Simulation summary

| Formula | Method | Remark | Result |
|---|---|---|---|
| GaN channel with an amorphous Ca0.5Si0.5O0.91N0.39 dielectric | r2SCAN with hybrid band edges | a learned potential made the glass | valence-edge offset (barrier for holes) 0.097 eV |
| Ga3Si/amorphous HfO2 | r2SCAN with HSE06 band edges | a learned potential made the glass; doubtful | p-type Schottky barrier 3.974 eV |
| amorphous Al2O3 on InGaAs2(001) | r2SCAN with hybrid band edges | a learned potential made the glass; this method failed its lab check | valence-edge offset (barrier for holes) 3.65 eV; internal photoemission barrier 3.47 eV |
| largely disordered Zr3Ca/amorphous Al2O3, with 4.5 O/nm² at the interface | r2SCAN with HSE06 band edges | a learned potential made the glass; doubtful | p-type Schottky barrier 5.06 eV |
| amorphous Mg2Ta2O7 on GaN | r2SCAN with hybrid band edges | a learned potential made the glass | valence-edge offset (barrier for holes) 1.474 eV |
| Ir3Al on amorphous ZrO2 | r2SCAN with HSE06 band edges | a learned potential made the glass; doubtful | p-type Schottky barrier 3.377 eV |
| Zr3Ga/amorphous SiO2 | r2SCAN with HSE06 band edges | a learned potential made the glass; doubtful | p-type Schottky barrier 5.436 eV |
| crystalline Zr3WN4/amorphous Al2O3, with 4.5 O/nm² at the interface | r2SCAN with HSE06 band edges | a learned potential made the glass; doubtful | p-type Schottky barrier 3.947 eV |